When a metal with a share of the trapped electrons at interstitial H (charge -1; with two electrons trapped on metals) in amorphous indium-zinc oxide (5:1 In:Zn) is calculated with HSE06 on r2SCAN geometries (remark: such values missed their lab check, which had only other elements; a learned potential made the glass; most sites may ionize in a larger cell; most sites include a lasting rearrangement of the glass; most sites are probably less stable than at charge +1), the size of the quadrupole coupling C_Q of ¹¹⁵In (mean over 13 sites where that is In) is 269 MHz, the size of the quadrupole coupling C_Q of ¹¹⁵In (lowest of 13 sites where that is In) is 125 MHz, the size of the quadrupole coupling C_Q of ¹¹⁵In (highest of 13 sites where that is In) is 433 MHz, the scatter (1σ) of the size of the quadrupole coupling C_Q of ¹¹⁵In (over 13 sites where that is In) is 89 MHz, the size of the quadrupole coupling C_Q of ¹¹⁵In (mean over the 4 sites where it's bonded to 3 O) is 336 MHz and the size of the quadrupole coupling C_Q of ¹¹⁵In (mean over the 3 sites where it's bonded to 4 O) is 219 MHz.

We ran r2SCAN+rVV10 on Br-adsorbed Ge(100) (θ = 12.5 Br/nm², clean starting surface: p(2×2), buckled dimers) (1.28 nm² surface cell) (remark: a rebuilt layer, which a real surface needn't reach) and found that its number of broken back bonds in the cell is 8.

We ran r2SCAN+rVV10 on the band of the bend of NH bonded to three Al (the highest in wavenumber of 4 such; one mode per cell) at the reacting site after the step N-H* + SiMe3(NMe2) → N-SiMe3* + HNMe2 on (101̄0) face of AlN whose topmost Al atoms each carry one NH₂ and whose topmost N atoms each carry one H (cell area 0.9 nm²) (remark: the product may have lower forms) and found that its harmonic wavenumber is 1040 cm-1 and its harmonic wavenumber with D in place of H is 793 cm-1.

We ran ωB97X-D3(BJ) on gaseous Sn(OMe)4 (name: tetramethoxotin) and found that its Hirshfeld charge on the Sn atom is 0.80 e and its Hirshfeld charge on each methoxo ligand is -0.20 e.

When the reaction NbCl₄(NCO)(g) + e⁻ → NbCl₄(g) + NCO⁻(g) is calculated with ωB97M-V//ωB97X-D3(BJ) (remark: not checked against measurements), the thermochemical threshold energy at 0 K is -0.51 eV.

We ran transition-state theory on optB88-vdW//r2SCAN+rVV10 on hexamethyldisilazane adsorbed on amorphous Si₃N₄ with 4.3×10¹⁴ cm⁻² NH₂ and 4.3×10¹⁴ cm⁻² NH (A = 1.16 nm², P = 10 Pa) (remark: not checked against measurements; one patch of a glass that a learned potential made; the slab has a lower form) and found that its log10 of the equilibrium fractional coverage by the intact molecule, ignoring reactions (250 °C) is -5.4.

When Pd adatom on freestanding O-doped divacancy graphene with 4 O atoms substituted at the vacancy edge (adsorbed state, 70-atom supercell of the sheet) is calculated with r2SCAN+rVV10, the work function (on the atom's side) is 3.76 eV.

We ran HSE on an O vacancy holding one H (charge 0; as H on metal; the missing O was bonded to 3 Ga; nearest metals Ga at 1.9 Å, Ga at 1.9 Å, Ga at 2.0 Å, Ga at 3.6 Å and Zn at 3.7 Å) in amorphous gallium-zinc oxide (5:1 Ga:Zn) (remark: not checked against measurements; a learned potential made the glass) and found that its energy relative to the mean of the two neighbouring charge states (positive if this form is never stable) is 0.87 eV.

When gaseous IrI2 (name: iridium diiodide) is calculated with PBE0-D3(BJ)//ωB97X-D3(BJ) (remark: not checked against measurements), the vertical ionization energy is 8.85 eV and the adiabatic electron affinity is 3.16 eV.

When Zr on the Si site in zirconium monosilicide (ZrSi) (space group Cmcm) is calculated with RPBE + dilute-defect thermodynamics (remark: not checked against measurements), the effective (Arrhenius) formation energy at 300 °C (stoichiometric crystal) is 4.89 eV, the effective (Arrhenius) formation energy at 300 °C (0.2 at.% excess Si) is 7.77 eV and the effective (Arrhenius) formation energy at 300 °C (0.2 at.% excess Zr) is 0.69 eV.

When the reaction Ni* + 2 Cl* + PEt3(g) → Ni vacancy + NiCl2(PEt3)(g) at a top Ni atom (originally bonded to 5 Cl) on (101̄4)-oriented NiCl₂ surface (1.44 nm² surface cell) is calculated with RPBE//r2SCAN+rVV10 (remark: not checked against measurements; a structure isn't fully relaxed; another spin state is close in energy), the overall reaction energy per atom removed is -0.01 eV.

We ran PBE0-D3(BJ)//ωB97X-D3(BJ) on gas-phase NH₂⁺ formation via e⁻ + B(NH₂)₃ → B(NH₂)₂ + NH₂⁺ + 2e⁻ (remark: not checked against measurements) and found that its thermochemical threshold energy at 0 K is 16.28 eV.